DFT-r2SCAN run on (112̄0) FrOsF₆ surface (R3̄, no. 148), thickness t = 4.0 Å finished: electron affinity = 4.9 eV
HISS+SOC run on (100) Ba₂Bi₂S₅ surface (C2/m, no. 12), thickness t = 11.8 Å finished: electron affinity = 2.9 eV
DFT-r2SCAN run on (001) BaTiO₃ surface (C2/c, no. 15), thickness t = 8.9 Å finished: electron affinity = 1.5 eV [experimental value: BaTiO3 (P4mm): electron affinity = 3.82 eV]
HISS run on Ga2SiS (I-42d), (110) surface, 11.7 Å film finished: electron affinity = 3.9 eV
DFT-HSE06 run on (100) CdHgSSe surface (Pmn2₁, no. 31), thickness t = 4.2 Å finished: electron affinity = 3.7 eV
DFT-r2SCAN run on AuGaS2 (R-3m), (11-20) surface, 7.2 Å film finished: electron affinity = 4.0 eV
DFT-PBEsol run on (112̄0) InGaAl₃Sb₅ surface (R3m, no. 160), thickness t = 8.8 Å finished: electron affinity = 4.1 eV
HSEsol run on (110) Gd₂Ge₂O₇ surface (C2/m, no. 12), thickness t = 16.6 Å finished: electron affinity = 2.3 eV
SCAN+rVV10 run on (001) NaMoF₆ surface (Fm3̄m, no. 225), thickness t = 8.3 Å finished: electron affinity = 5.6 eV
HSE12s run on (010) RbHgF₂Br surface (P2₁/m, no. 11), thickness t = 7.3 Å finished: electron affinity = 3.2 eV
DFT-HSE06 run on (001) Sr₂SiO₄ surface (Fddd, no. 70), thickness t = 9.7 Å finished: electron affinity = 1.9 eV
HISS+SOC run on (010) GaAl₂Sb₃ surface (Cc, no. 9), thickness t = 6.5 Å finished: electron affinity = 4.7 eV
vdW-DF-cx run on (001) In₂HfCl₂Br₄ surface (C2/m, no. 12), thickness t = 11.9 Å finished: electron affinity = 3.7 eV
DFT-r2SCAN run on Cd3ZnS4 (R3m), (11-20) surface, 8.1 Å film finished: electron affinity = 4.0 eV
DFT-PBEsol run on (101̄0) hexagonal Be₃N₂ surface, thickness t = 9.8 Å finished: electron affinity = 2.2 eV
DFT-PBEsol run on HfTiSe4 (Imma), (110) surface, 10.3 Å film finished: electron affinity = 5.3 eV